We ran HSE06-D3(BJ)//r2SCAN+rVV10 on the reaction O-H* + Sn(NMe2)4 → O-Sn(NMe2)3* + HNMe2 (first ligand exchange) on hydroxylated m-ZrO2(-111) slab carrying 4.5 bridging OH groups per square nanometre (computational cell spanning 1.33 nm^2) (remark: r2SCAN+rVV10 missed its lab check on barriers; the path ends above the lowest product, and the step's own rise may be far lower) and found that its overall energy barrier including desorption (largest rise from any state to a subsequent one) is 0.41 eV. We ran ωB97M-V//r2SCAN+rVV10 on the etch step (*O)3SiF + HF(g) + NH3(g) → (*O)2SiF2 + *OH + NH3(g) (HF breaking the Si-O back bond, with NH3 as the proton's relay) on amorphous SiO2 with a surface OH concentration of 4.1 × 10¹⁴ cm⁻² (four-coordinate silicon site, initial bond distances 1.59 Å to fluorine and 1.60, 1.63 and 1.63 Å to oxygen, 1.45 nm² cell) (remark: r2SCAN+rVV10 missed its lab check on barriers; a better way to the gas may need less; one patch of a glass that a learned potential made; one site of one small amorphous model; the reference surface relaxed to a lower form; the surface is metastable, as it has a lower form) and found that its overall barrier including desorption (largest rise from any state to a later one) is 0.69 eV. When the ligand transfer F* + SOCl2 → Cl* + SOFCl, which hands Cl to a top Al atom (originally bonded to 5 F) on α-AlF3(01-12) at its fivefold site (1.92 nm² cell) is calculated with RPBE//r2SCAN+rVV10 (remark: r2SCAN+rVV10 missed its lab check on barriers; a higher saddle may lie on the way; a lower path may exist; the barrier may be largely the molecule's release from another site; the ligand ends on another atom), the overall barrier including desorption (largest rise from any state to a later one) is 1.42 eV. We ran BEEF-vdW on rescaled rev-vdW-DF2 geometries on upward diffusion of subsurface oxygen at the Co/Si-terminated (110) facet of CoSi2 (9.9 at./nm² of adsorbed O (8 per simulation cell), weakest-bound atom migrating from the deeper (2.15–4.3 Å) to the shallower (≤ 2.15 Å) subsurface region, most stable site in each, others as surface spectators) (remark: not checked against measurements) and found that its overall energy barrier without zero-point correction is 0.65 eV. We ran r2SCAN+rVV10 on rescaled rev-vdW-DF2 geometries on outward transport of fluorine atoms at the IrSi (011) facet terminated by silicon (axis order b < a < c, weakest-bound atom of the adsorbed F layer, 5.1 nm⁻² or 4 per cell, with the others on the surface, most stable site (depth 2.15–4.3 Å) to most stable site (depth ≤ 2.15 Å)) (remark: not checked against measurements; a whole plane shifted sideways, so it may depend on the slab's size) and found that its overall energy barrier without zero-point correction is 0.72 eV. When the etch step *In + *OH + HCl(g) → *In-Cl + H2O(g) (HCl turning OH into H2O, with its Cl going to In; once the site has reacted with 1 HCl) on bare amorphous InGaZnO4 (1.16 nm² cell) is calculated with HSE06-D3(BJ)//r2SCAN+rVV10 (remark: not checked against measurements; a higher saddle may lie on the way; one patch of a glass that a learned potential made; other bonds change too; the path doesn't form the gaseous product; the reference surface relaxed to a lower form), the overall barrier including desorption (largest rise from any state to a later one) is 1.20 eV. When the etch step *Hf + *OH + HF(g) + NH3(g) → *Hf-F + H2O(g) + NH3(g) (HF turning OH into H2O, with NH3 as the proton's relay) on amorphous HfO2 with a surface OH concentration of 6.7 × 10¹⁴ cm⁻² (in-plane supercell area: 1.19 nm2) is calculated with HSE06-D3(BJ)//r2SCAN+rVV10 (remark: not checked against measurements; a better way to the gas may need less; a higher saddle may lie on the way; one patch of a glass that a learned potential made; the saddle covers only a later part of the step), the overall barrier including desorption (largest rise from any state to a later one) is 1.92 eV. We ran rev-vdW-DF2 on outward diffusion of N at the stepped Ru(10-15) surface (the most weakly bound atom of an adsorbed layer of 9.9 N atoms/nm² (10 per cell), with the others left on the surface, from its most stable site up to 2.15 Å deep to that on the surface) (remark: not checked against measurements; the saddle leads to a state with another adatom moved) and found that its overall energy barrier without zero-point correction is 1.55 eV.